{"compound": "4H-SiC", "system": "complex of a vacant Si site and a vacant C site, 4H polytype, charge -1, spin 1/2, on the quasi-cubic site of C and the quasi-cubic site of Si, about Cs symmetry, nucleus: C with 3 Si at 1.82 to 1.84 Å, with the most spin", "method": "HSE06", "isotropic ¹³C hyperfine coupling a [MHz]": 117, "axial ¹³C hyperfine coupling b (A∥ = a + 2b) [MHz]": 54.7, "net spin on the atom (in its Voronoi cell) [electrons]": 0.631, "net s spin on the atom (in its PAW sphere) [electrons]": 0.027, "net p spin on the atom (in its PAW sphere) [electrons]": 0.312}